DFT results

Formula & Case & Functional & Remark & ¹¹⁵In quadrupolar coupling constant C_Q [MHz] & Electric-field-gradient (EFG) asymmetry η \\
\hline
am-InGaZnO$_4$ & In atom (bonded to 5 O; to 6 O without the defect; 3.93 Å from the defect) at an O vacancy holding one H (charge -1; as H on metal; the missing O was bonded to 2 Ga and 1 Zn; nearest metals Zn at 1.6 Å, Ga at 1.8 Å, Ga at 1.9 Å, Zn at 3.2 Å and In at 3.3 Å) & r²SCAN & such values missed their lab check, which had only other elements; a learned potential made the glass; it may ionize in a larger cell; metals trap two of the electrons, and in HSE06 such forms are almost never as stable as charge +1 & 226 & 0.70 \\